{"formula": "CeNiMg", "sg": "P6̄2m", "xc": "HSE06", "calculated band gap [eV]": 0.00}
{"formula": "Mo₃Pt₅", "sg": "Pmm2", "case": "+3.6% uniaxial deformation along [100]", "xc": "PBEsol", "mean atomic volume [Å³ per atom]": 15.2}
{"formula": "Cu₄AgAl₅", "sg": "P4/mmm", "case": "-2.4% uniaxial deformation along [110]", "xc": "PET-OMAD-S (machine-learned potential)", "E_strain [meV per atom]": 2.614, "applied uniaxial stress (σ > 0 for tension) [GPa]": -2.766}
{"formula": "CaRhO", "sg": "P4₂/mmc", "xc": "LDA", "calculated band gap [eV]": 0.00}
{"formula": "Ba3Bi2O7", "sg": "I4/mmm", "case": "+2% biaxial strain in the (001) plane", "xc": "SCAN+rVV10", "electronic DOS in a window of about ±0.4 eV centered on the Fermi energy [states/eV per atom]": 0.143}
{"formula": "In₆AlP₃As₄", "sg": "R3m", "case": "at a pressure of 1 GPa", "xc": "r2SCAN", "electronic DOS in a window of about ±0.4 eV centered on the Fermi energy [states/eV per atom]": 0.399}
{"formula": "C₈H₉NOS", "sg": "P1̄", "xc": "HISS", "calculated band gap [eV]": 5.02}
{"formula": "SiGe₄C₃", "sg": "I4̄2m", "case": "biaxial ε_∥ = +3%, (100) plane", "xc": "HSE06", "unit cell dimension c [Å]": 9.866, "D_calc [g/cm³]": 5.074, "⟨d_NN⟩ [Å]": 2.072, "shortest Ge–neighbor distance in the first coordination shell [Å]": 2.029, "d_max from Ge to its first coordination shell [Å]": 2.303, "strain perpendicular to the (100) plane [%]": -2.044}
{"formula": "YGeTaO6", "sg": "P42nm", "xc": "revPBE0", "calculated band gap [eV]": 5.11}
{"formula": "Ni2ZrTi", "sg": "C2/m", "case": "at 5 GPa", "xc": "PBEsol", "electronic DOS in a window of about ±0.2 eV centered on the Fermi energy [states/eV per atom]": 0.676}
{"formula": "Ni₈Zn", "sg": "I4/mmm", "xc": "HISS", "remark": "doubtful: the cell isn't fully relaxed", "electronic DOS in a window of about ±0.2 eV centered on the Fermi energy [states/eV per atom]": 0.236, "spin polarisation of the electronic states near the Fermi level [%]": -9.38, "maximum local spin moment [Bohr magnetons]": 1.011}
{"formula": "Fe₃TlGe₂", "sg": "P6/mmm", "xc": "PET-OMat-S (machine-learned potential)", "remark": "not the ground state", "min. optical phonon freq. at Γ (imag. as negative) [cm⁻¹]": 60.61}